Calculated properties

| formula | symmetry | case | functional | remark | result |
|---|---|---|---|---|---|
| LiNa3S4 | P-3m1, No. 164 | -1.2% biaxial strain parallel to (0001) | LDA | - | direction-averaged hole mass mh (harmonic mean) 1.183 mₑ; strain energy 1.669 meV atom⁻¹; average in-plane normal stress (+ tensile, − compressive) -1.171 GPa |
| SnGeO2 | Cmc21 | - | LDA | - | direction-averaged hole mass mh (harmonic mean) 0.980 mₑ |
| Al3As2InP2 | R3m, No. 160 | - | PBE | - | direction-averaged hole mass mh (harmonic mean) 0.273 mₑ |
| CaCdF2H2 | Cmmm, No. 65 | - | vdW-DF-C09 | - | direction-averaged hole mass mh (harmonic mean) 1.998 mₑ |
| GaLiMg6O8 | P4/mmm, No. 123 | uniaxial strain ε = +1% along [110] | PBE | doubtful | direction-averaged hole mass mh (harmonic mean) 1.436 mₑ |
| InLi7O4 | C2/m, No. 12 | - | PBEsol | - | direction-averaged hole mass mh (harmonic mean) 3.457 mₑ |
| GeO8Si3 | Cmmm, No. 65 | - | GLLB-SC | - | direction-averaged hole mass mh (harmonic mean) 1.579 mₑ |
| ZnSiO3 (zinc metasilicate) | R32, No. 155 | +2% biaxial strain parallel to (0001), zero out-of-plane strain | PBE | doubtful | direction-averaged hole mass mh (harmonic mean) 2.371 mₑ |